Computed values

| Crystal | Case | Functional | Remark | Mo-F bond length (min) [Å] | Longest Mo–F bond length [Å] | Mo–O(surf) bond length [Å] | Height relative to the topmost heavy atom of the surface before adsorption [Å] |
|---|---|---|---|---|---|---|---|
| clean (100)-oriented MgO surface | Mo atom (bonded to 6 F, and to O of the surface) of intact adsorbed MoF6, surface concentration Γ = 0.71 nm⁻² | r2SCAN+rVV10 | a bond of the surface opens | 1.85 | 1.94 | 1.92 | 2.4 |